Computed values

PBEsol predicts that a Ni adatom on Rh(110) has a shortest distance to an Rh atom at the transition state of the lowest-barrier hop of 2.31 Å, a height above the topmost atom of the clean surface at the saddle point of the lowest-barrier hop of 1.04 Å, a Bader charge at the saddle point of the lowest-barrier hop of 0.14 e and an unsigned Hirshfeld spin moment of the adatom in the transition state for the easiest hop of 0.35 μ_B.